{"compound": "rhombohedral ordered Ta0.8Nb0.2C", "space_group": "R-3m", "system": "B-on-C substitution (B_C) (site 2 of 3), 6.67% B", "method": "DFT (r2SCAN)", "D(E) averaged from about 0.4 eV below to about 0.4 eV above EF [states/eV per atom]": 0.311}